## KNaCdO2 (C2/m)
LDA results
formation energy from the elements: -1.31 eV atom⁻¹

## tetragonal Mo3VTa2 (P4/mmm, No. 123)
r2SCAN-L results
formation energy from the elements: -0.14 eV atom⁻¹

## orthorhombic Sn4AuAgMg2Ba4 (Imm2, No. 44)
PBEsol results
remark: doubtful: it relaxed to a cell whose proportions differ from the given one's by over 8%
formation energy from the elements: -0.57 eV atom⁻¹

## monoclinic W2Ta2CN3 (Pm, No. 6)
LAK results
remark: doubtful: it includes the strain energy of another functional's geometry
formation energy from the elements: -0.67 eV atom⁻¹

## Bi2STeF2 (P3m1)
LDA results
formation energy from the elements: -1.19 eV atom⁻¹

## orthorhombic GeTiO4 (C2221, No. 20)
HSE06 results
formation energy from the elements: -2.42 eV atom⁻¹

## Cu2CdPbS2Se2 (C2)
MS-PBEl results
remark: doubtful: it includes the strain energy of another functional's geometry
formation energy from the elements: -0.23 eV atom⁻¹

## CoCuAl2 (Imm2)
HSE06 results
formation energy from the elements: -0.19 eV atom⁻¹

## TaWGe2 (Pm)
HSE06 results
formation energy from the elements: 0.16 eV atom⁻¹

## FeSi-type AlPd
HSE06 results
formation energy from the elements: -1.09 eV atom⁻¹
measured: AlPd (phase not stated): formation enthalpy = -185 kJ/mol, or -0.958 eV/atom

## MgLaCu2Ge2 (P-3m1)
BLYP results
formation energy from the elements: -0.46 eV atom⁻¹

## monoclinic BeMgSe2 (Cm, No. 8)
HSE06 results
formation energy from the elements: -1.12 eV atom⁻¹

## rhombohedral ordered SrMg0.5Zn0.5 (R3m, No. 160)
LDA results
remark: doubtful: it relaxed to a cell whose proportions differ from the given one's by over 8%
formation energy from the elements: -0.04 eV atom⁻¹

## cubic SnLa3O (Pm-3m, No. 221)
AM05 results
formation energy from the elements: -1.58 eV atom⁻¹

## tetragonal ScGeO (P4/nmm, No. 129)
HSE06 results
formation energy from the elements: -1.93 eV atom⁻¹

## orthorhombic Al4Cu2NiRu (Pmmm, No. 47)
MS2 results
formation energy from the elements: -0.49 eV atom⁻¹

## orthorhombic LiNO2 (Imm2, No. 44)
r2SCAN results
formation energy from the elements: -0.97 eV atom⁻¹
measured: LiNO2 (phase not stated): formation enthalpy = -89 kcal/mol (298 K)

## monoclinic ZrMgNa2Te4 (P2/m, No. 10)
r2SCAN+D3(BJ) results
remark: doubtful: it includes the strain energy of another functional's geometry
formation energy from the elements: -1.10 eV atom⁻¹

## triclinic SnAl2Si3O11 (P1, No. 1)
PBEsol results
remark: doubtful: it includes the strain energy of another functional's geometry
formation energy from the elements: -2.60 eV atom⁻¹

## tetragonal Co2VNbTi8 (I4/mmm, No. 139)
PBEsol results
formation energy from the elements: -0.08 eV atom⁻¹

## trigonal Pb2Mg2SSe3 (P3m1, No. 156)
HSE06 results
formation energy from the elements: -0.88 eV atom⁻¹

## monoclinic NbAsP (C2/m, No. 12)
SOGGA results
formation energy from the elements: -0.70 eV atom⁻¹

## tetragonal CuNi2Ta (I4/mmm, No. 139)
r2SCAN-L results
formation energy from the elements: -0.18 eV atom⁻¹

## YNaS2 (P2/m)
PBEsol results
formation energy from the elements: -1.84 eV atom⁻¹